{"formula": "4H-SiC", "sg": "P63mc", "case": "N on C's site next to interstitial O, 4H polytype, charge -1, Cs symmetry", "xc": "RPBE at r²SCAN's lattice", "remark": "further local modes may be missing", "interatomic distance d_O–Si from the defect O, averaged over 2 adjacent Si atoms [angstrom]": 1.696, "interatomic distance d_N–Si from the defect N, averaged over 2 adjacent Si atoms [angstrom]": 1.779}
{"formula": "elemental silicon-I", "case": "interstitial O atom next to substitutional Au, charge state 0, Cs symmetry", "xc": "r²SCAN", "average O–Si bond length (2 bonds of the defect O, 64-site supercell, single k-point) [angstrom]": 1.630, "net spin magnetic moment [μB]": 1}
{"formula": "beta-trisilicon tetranitride", "case": "N monovacancy next to an O atom occupying a N lattice site, charge state -1, Cs symmetry", "xc": "PBEsol at r²SCAN's lattice", "interatomic distance d_O–Si from the defect O, averaged over 2 adjacent Si atoms [angstrom]": 1.659}